Simulation summary

monoclinic HfO2 in P21/c, Mg on Hf's site next to interstitial Cu, in its lowest form at each charge
functional: DD-r²SCAN
remark: the supercell may bias an open shell's anisotropy; not checked against measurements
lowest principal elastic dipole moment at charge 0 (positive sign: defect expands the lattice): -0.1 eV
middle principal value of the elastic dipole tensor Pij at q = 0 (positive = expands the crystal): 4.2 eV
maximum eigenvalue of the elastic dipole tensor Pij for q = 0 (positive = expansive): 10.1 eV